Formula  Case  Theory  Remark  Vibrational frequency of Ar in the fixed host (lowest of three modes) [cm⁻¹]  Vibrational frequency of Ar in the fixed host (middle of three modes) [cm⁻¹]  Vibrational frequency of Ar in the fixed host (highest of three modes) [cm⁻¹]
one argon atom introduced into the amorphous Ta4N5 structure  in one cell, at the highest saddle of the easiest endless path, with nearby atoms Ta 2.41, N 2.42, N 2.46, N 2.46, Ta 2.47, N 2.49, N 2.60, N 2.65, Ta 2.79, Ta 2.85, Ta 2.88, Ta 3.06 Å away  r²SCAN  a learned potential made the glass; no mode is imaginary here, as the unstable one also moves the host  193  356  379